Calculated properties

[r2SCAN meta-GGA] FeCo3Pd3 intermetallic (space group Imm2, No. 44), (010) facet, film thickness 5.3 Å: work function = 4.42 eV
[r2SCAN meta-GGA] Sr2Pd4PSb3 (space group P-4m2), S substituting for P, 1 in 4: lattice constant a = 4.631 Å, lattice constant c = 10.42 Å, mean distance from the doped site to its 4 nearest neighbours = 2.732 Å, change in volume per atom = 0.420 %
[HSE06 hybrid DFT] CoNi2 (space group Immm), (001) surface, 11.0 Å film (remark: doubtful: it includes the strain energy of another functional's geometry): surface energy = 1.97 J/m²
[optB86b-vdW] Ga5Al3AsSb7 (space group Pmm2, No. 25), neutral vacant gallium site (site 2 of 3), 32-atom supercell, elemental reference states (remark: doubtful: it includes the strain energy of another functional's geometry): defect formation energy = 1.66 eV
[HSE06 hybrid DFT] Sr2IrAuIn4 (space group Amm2), (010) surface, 6.7 Å film (remark: doubtful): density of states within about 0.2 eV of the Fermi level = 0.535 states/eV per atom
[DFT (PBEsol)] CaLaZn intermetallic (space group I4mm, No. 107), (100) facet, film thickness 7.2 Å: work function = 2.94 eV
[r²SCAN+D3(BJ)] Ga2Al intermetallic (space group P4/mmm, No. 123), (001) facet, film thickness 18.4 Å: work function = 4.34 eV
[vdW-DF3-opt1] Y2PtZn5 (space group P21/m), Au substituting for Zn (9-fold site), 1 in 20 (remark: doubtful: it includes the strain energy of another functional's geometry): substitution energy = -0.34 eV
[r²SCAN+SOC] SrGaBi (space group Pnma), neutral Bi vacancy, 24-atom cell, from the pure elements (remark: doubtful: it includes the strain energy of another functional's geometry): defect formation energy = 1.74 eV
[PET-OMAD-S (machine-learned potential)] AgSn5 (space group Fmmm), In substituting for Ag, 1 in 4: substitution energy = 0.30 eV
[PBEsol+D3(BJ)] PbCdBr2I2 (space group C2/m, No. 12), isolated sheet, 2-layer stack: mean electron mass = 0.39 electron masses
[SOGGA] Zr2NiZn3 (space group P63/mmc), W substituting for Zr, 1 in 12: substitution energy = 1.49 eV
[HSE06 hybrid DFT] Ag2SnAsSe4 (space group P1, No. 1): density of states within about 0.4 eV of the Fermi level = 0.345 states/eV per atom
[DFT (PBEsol)] RbC2O2 (space group P-1, No. 2), nitrogen-for-carbon substitution, 1 out of 12 (remark: doubtful: the cell isn't fully relaxed): substitution energy = 1.69 eV
[DFT (PBEsol)] Ti5Co7 intermetallic (space group P-3m1, No. 164), (10-10) facet, film thickness 8.2 Å: density of states within about 0.2 eV of the Fermi level = 1.470 states/eV per atom, spin polarisation near the Fermi level = -3.88 %, largest spin moment on one atom = 0.568 μB
[optB86b-vdW] TiPdZnAl (space group F-43m), (110) surface, 10.9 Å film: work function = 4.58 eV
[DFT-LDA] MoGeO4 (space group I41md), (110) surface, 4.5 Å film: largest spin moment on one atom = 0.000 μB
[r2SCAN meta-GGA] Ru4Rh3 intermetallic (space group P6_3/m, No. 176), (0001) facet, film thickness 6.4 Å: density of states within about 0.2 eV of the Fermi level = 1.601 states/eV per atom
[HSE06+D3] zirconium platinum sulfide (ZrPt2S6) (space group C2/m, No. 12): calculated band gap = 1.86 eV
[DFT (PBEsol)] ScPd5Si (space group P4/mmm), In substituting for Si, 1 in 4: density of states within about 0.4 eV of the Fermi level = 0.305 states/eV per atom
[HSE06 hybrid DFT] Rh2Pd7 intermetallic (space group P-31m, No. 162): density of states within about 0.4 eV of the Fermi level = 1.236 states/eV per atom
[HSE06 hybrid DFT] cesium rubidium platinum carbide (CsRbPtC2) (space group P3m1, No. 156): calculated smallest direct gap = 1.936 eV
[r2SCAN meta-GGA] La4Zn3Bi8 intermetallic (space group Fmm2, No. 42), neutral lanthanum-on-zinc antisite defect (site 1 of 2), 30-atom supercell, elemental reference states (remark: doubtful): defect formation energy = 0.53 eV
[rev-vdW-DF2] HfPdAgAl (space group F-43m), (110) surface, 13.6 Å film: density of states within about 0.2 eV of the Fermi level = 0.588 states/eV per atom